HgZnSe2 (space group I-42d) was studied in r²SCAN+rVV10, where its shear modulus equals 20 GPa and its Young's modulus equals 54 GPa.
Within DFT (r2SCAN), V6PtBe (space group Pm-3) is found to have a bulk modulus of 187 GPa.
La4Ti2W7O27 (space group P321) was studied in DFT (r2SCAN), where its energy above competing phases equals 46 meV/atom and its states at Fermi level equals 0.19 per eV per atom.
Within r²SCAN+rVV10, Y2AsSe (space group P4/mmm) is found to have a plasma frequency along a of 4.78 eV, a plasma frequency along b of 4.78 eV, a plasma frequency along c of 5.00 eV and a highest plasma frequency of any direction of 5.00 eV.
Within DFT (r2SCAN), La4RhH12 (space group Im-3m) is found to have a net magnetic moment of 0.0 μB/atom.
Ge2SiAs (space group R-3) was studied in r²SCAN+D4, where its volume equals 22 Å³/atom.
Within DFT (r2SCAN), the (105) facet of NiAl9 (space group P4/mmm) (nonmagnetic calculation) is found to have a surface energy of 1.0 J/m2.
AlGe8Sb (space group Imm2) was studied in AMSET (on HSE06's bands), where its mobility of electrons in the photodiode equals 14737 cm²/(V s) and its mobility of holes in the photodiode equals 5216.6 cm²/(V s).
Ba2Te7O16 (space group C2) was studied in hybrid DFT (HSE06), where its formation energy equals -1.3 eV/atom.
Within DFT (r2SCAN), ScTiRuRh (space group P4mm) is found to have a formation energy of -0.9 eV/atom.
Within DFT (r2SCAN), BaLa3LuSi3O13 (space group P63) is found to have a density of 5.81 g/cm³, an energy above competing phases of 6 meV/atom and a cohesive energy of 6.82 eV/atom.
Lu3Sc4MgIr8 (space group Pmmm) was studied in DFT (r2SCAN), where its plasma energy in r2SCAN equals 4.72 eV, its resistivity at 300 K of a square wire 8 nm wide in r2SCAN equals 13.6 μΩ cm, its phonon-limited resistivity at 77 K by Ziman's formula in r2SCAN equals 0.45 μΩ cm, its Drude lifetime of the electrons at 300 K equals 84.1 fs, its rise of the phonon-limited resistivity with temperature at 300 K in r2SCAN equals 0.359 % per K and its ratio of the highest to the lowest resistivity by direction in r2SCAN equals 1.05.
Within AMSET without the carriers' screening of phonons (r²SCAN's bands fitted to HSE06's, with spin-orbit coupling), CsSn2GeSb3 (space group Pnma) (temperature: 900, bands: hse06, carriers: electrons, doping: 19) is found to have a share of polar phonons in the pure crystal's scattering of electrons at 900 K of 78 %, a rate at which polar phonons scatter electrons in the pure crystal at 900 K of 119.2 per ps and a Seebeck coefficient with 10¹⁹ electrons per cm³ at 900 K by AMSET of -452 μV/K.
calcite-type GaBO3 (space group R-3c) (temperature: 300) was studied in hybrid DFT (HSE06), where its lattice thermal conductivity along c at 300 K by the Boltzmann equation in HSE06 equals 15.86 W/(m K).
ReFe3Si4 (space group Im-3m) was studied in DFT (r2SCAN), where its volume equals 11 Å³/atom.
The (110) surface of Sc3SnB (space group Pm-3m) was studied in DFT (r2SCAN), where its surface energy equals 1.6 J/m2.
Within Boltzmann equation in r²SCAN, spinel magnesium cobaltite (temperature: 300) is found to have a mean lattice thermal conductivity at 300 K by the Boltzmann equation in r2SCAN of 64.16 W/(m K), a lattice thermal conductivity in its worst direction at 300 K by the Boltzmann equation in r2SCAN of 64.16 W/(m K), a ratio of the best direction's lattice thermal conductivity to the worst's at 300 K by the Boltzmann equation in r2SCAN of 1.00, a mean width of the phonons, as a share of their frequency, at 300 K by the Boltzmann equation in r2SCAN of 0.39 % and a share of the lattice thermal conductivity that is tunnelling between modes at 300 K by the Boltzmann equation in r2SCAN of 1.68 %.
When PON (cristobalite-type, I-42d) is measured, the bulk modulus is 80 GPa (298 K, rough Birch-Murnaghan fit to all P-V data, including above the 12-20 GPa transition, synchrotron X-ray diffraction compression). Within a learned potential, Reuss's bound at 300 K, on a structure that the potential relaxed and DFT didn't, phosphorus oxynitride (space group I-43m) is found to have a Reuss bulk modulus at 300 K by a learned potential of 13.9 GPa.
Within DFT (r2SCAN), the (100) facet of NaPb2ReO6 (space group Pa-3) is found to have a surface energy of 0.3 J/m2.
ZnGa2ZrN4 (space group I-42m) was studied in DFT (r2SCAN), where its bulk modulus equals 172 GPa.
PbYBiZrO6 (space group Pc) was studied in r²SCAN+rVV10, where its density equals 7.69 g/cm³, its energy above competing phases equals 52 meV/atom and its cohesive energy equals 5.96 eV/atom.
Li4Al3NbO8 (space group R3m) (start: r²SCAN) was studied in G0W0@r²SCAN, where its least direct gap by G0W0 from r2SCAN equals 3.25 eV and its excess of the least direct gap over the band gap by G0W0 from r2SCAN equals 0.05 eV.
CdI (space group P63/mmc) (temperature: 600, bands: hse06, carriers: holes, doping: 19) was studied in strained cells' levels (r²SCAN, without spin-orbit coupling), where its holes' deformation potential equals 2.2 eV.
Within DFT (r2SCAN), Al2SiCN2 (space group Cmc21) is found to have a formation energy of -1.1 eV/atom.
Ni6SbO8 (space group Fm-3m) was studied in DFT (r2SCAN), where its largest atomic moment equals 1.51 μB, its magnetisation equals 0.00 T, its size of the spin polarisation at Fermi level equals 0.00 % and its lead of parallel spins over the best other order equals -52 meV per magnetic atom.
Within G0W0 with spin-orbit coupling, TiSnO4 (space group Cmmm) is found to have a theoretical band gap of 3.7 eV.
Zn3TeS2 (space group Cc) was studied in DFT (r2SCAN), where its volume equals 22 Å³/atom.
Within DFT (r2SCAN), Be4SnAs11 (space group C2/m) is found to have a volume of 21 Å³/atom.
Within DFT (r2SCAN), NbVO5 (space group Pnma) is found to have a theoretical least direct gap of 2.38 eV.
LiPd2Ga (space group P4/mmm) was studied in DFT (r2SCAN), where its plasma energy in r2SCAN equals 6.05 eV, its resistivity at 300 K of a square wire 8 nm wide in r2SCAN equals 15.7 μΩ cm, its phonon-limited resistivity at 77 K by Ziman's formula in r2SCAN equals 1.34 μΩ cm, its Drude lifetime of the electrons at 300 K in r2SCAN equals 18.3 fs, its rise of the phonon-limited resistivity with temperature at 300 K in r2SCAN equals 0.356 % per K and its ratio of the highest to the lowest resistivity by direction in r2SCAN equals 1.65.
Within r²SCAN with the coupling to phonons, Sc5O4 (space group P-3m1) is found to have a Sommerfeld coefficient γ in r2SCAN of 20.76 mJ/(mol K²).
AlVO4 (space group C2/m) was studied in hybrid DFT (HSE06), where its theoretical band gap equals 3.9 eV.